First-principles data

According to HSE06 on r2SCAN geometries, a Ga atom (bonded to 4 O at 1.82 to 1.86 Å) (the higher in coupling of 2 such) in amorphous Ga-Zn oxide (Ga:Zn = 2:1) (defect-free, quenched sample 3) (remark: such values missed their lab check; a learned potential made the glass) has a C_Q (e²qQ/h) of ⁷¹Ga of 11.3 MHz. According to binary-encounter-Bethe (BEB) theory on G0W0 levels//ωB97X-D3(BJ), gaseous RhClBr2 (name: dibromochlororhodium) (remark: not checked against measurements; a ground state's spin is unsure) has an electron-impact ionisation rate coefficient for Maxwellian electrons at kT = 2 eV of 5.6e-16 m³/s, an electron-impact ionisation rate coefficient for Maxwellian electrons at kT = 3 eV of 4.6e-15 m³/s, an electron-impact ionisation rate coefficient for Maxwellian electrons at kT = 5 eV of 2.8e-14 m³/s and an electron-impact ionisation rate coefficient for Maxwellian electrons at kT = 10 eV of 1.4e-13 m³/s. According to LAK on r2SCAN geometries, an In atom (neighbours O at 2.09, 2.19, 2.20 and 2.34 Å; H at 2.02 Å; nearest metal Ga at 3.07 Å; 2.02 Å from the defect) with the most spin in its sphere at an O vacancy with one H 4.1 Å away (charge 0; as H on metal; the missing O was bonded to 1 In, 1 Ga and 1 Zn; the metals nearest to the vacant site are In at 2.2 Å, Zn at 2.3 Å, In at 2.5 Å, Zn at 2.5 Å and Zn at 3.2 Å) in non-crystalline InGaZnO4 formed by cooling at 3 kelvin per picosecond (remark: not checked against measurements; a learned potential made the glass; the structure isn't a minimum in HSE06; it may ionize in a larger cell; the isotropic part lacks core polarization; this form is never the stable one in HSE06) has an A_iso(¹¹⁵In) of 2210 MHz, a ¹¹⁵In hyperfine coupling tensor principal component (smallest in magnitude) of 2151 MHz, a ¹¹⁵In hyperfine interaction along the principal axis of second-strongest coupling of 2154 MHz and a largest-magnitude eigenvalue of the In-115 hyperfine matrix of 2324 MHz. At the LC-ωPBE-D3(BJ)/SMD//B3LYP-D4 level, the oxidation by aqueous H2SO5 of the Si–Si bond in silicon modeled as a SiH2F–SiH3 cluster (multi-step oxidation pathway, 3 extra explicit waters, 1 mol L⁻¹ pre-associated etchant) (remark: this method missed its lab check) shows a Gibbs free energy barrier at 25 °C (largest rise from the reactants or any preceding minimum) of 103.3 kJ mol⁻¹ and a log10 k (Eyring, per bond, k in s⁻¹, 25 °C, 1 M preassociated etchant) of -5.3.